Calculated properties

At the DFT-HSE06 level, Zn on Al's site next to a vacancy of N in wurtzite AlN in P63mc (charge +1, spin 1/2, about Cs symmetry, nucleus: Al with 3 N at 1.84 to 1.85 Å, with the most spin, mean of 2 alike) shows a quadrupole coupling eQVzz/h of ²⁷Al of 22.5 MHz, a field-gradient asymmetry η of 0.10, a net spin on the atom (in its Voronoi cell) of 0.220 electrons, a net s spin on the atom (in its PAW sphere) of 0.009 electrons, a net p spin on the atom (in its PAW sphere) of 0.032 electrons and a net d spin on the atom (in its PAW sphere) of 0.007 electrons.